crystal & case & method & remark & result \\
\hline
migration of the N atom deeper into Al$_3$Ta at its Al-terminated (110) surface & most weakly bound atom of a 4.3 atoms/nm² N adlayer (3 per cell), the rest remaining adsorbed, from its most stable subsurface site within 2.15 Å of the surface to its most stable site at a depth of 2.15–5 Å & rev-vdW-DF2 + harmonic transition-state theory & not checked against measurements & log₁₀(k/s⁻¹) at 200 °C -3.7; log₁₀(k/s⁻¹) at 300 °C -0.7; log₁₀(k/s⁻¹) at 400 °C 1.3 \\
inward diffusion of H at the Si-terminated ZrSi2(021) surface & axes c < a < b, the most weakly bound atom of an adsorbed layer of 9.8 H atoms/nm² (6 per cell), with the others left on the surface, from its most stable site on the surface to that up to 2.58 Å deep, no tunneling & r²SCAN+rVV10 + harmonic transition-state theory on rescaled rev-vdW-DF2 geometries and vibrations & not checked against measurements & log₁₀(k/s⁻¹) at 200 °C 0.5; log₁₀(k/s⁻¹) at 300 °C 2.7; log₁₀(k/s⁻¹) at 400 °C 4.2 \\
amorphous InGaZnO4 & reaction In-O + H2 → In-H + H-O of one molecule with one In-O bond, at one 2.09 Å bond picked for a low transition state, with the attacked In bonded to 5 O, and the leaving O to 1 Zn and 2 In at angles of 93° and 132° to the bond & transition-state theory on r²SCAN+rVV10 & not checked against measurements; a learned potential made the glass; other bonds change too; may be several orders of magnitude too high; the search is unsure in glasses with a metal; reducing the cations instead may be far more favourable; no tunnelling or back reaction & log10 of the rate constant in s⁻¹ from the pre-reaction complex at 25 °C 9.6 \\
inward diffusion of S into Si-terminated hexagonal MoSi$_2$(10$\bar{1}$1) & from the most stable adsorbed state of S to its most stable absorbed state at depth ≤ 2.15 Å, at 1.4 atoms/nm² & BEEF-vdW + harmonic transition-state theory on rescaled rev-vdW-DF2 geometries and vibrations & not checked against measurements; the saddle leads to a state with a displaced host atom & log₁₀(k/s⁻¹) at 200 °C -45.5; log₁₀(k/s⁻¹) at 300 °C -35.4; log₁₀(k/s⁻¹) at 400 °C -28.2 \\